First-principles data

[LDA] In2AlSb3 (Cmc21), (100) surface, 8.9 Å film: electron work function = 4.76 eV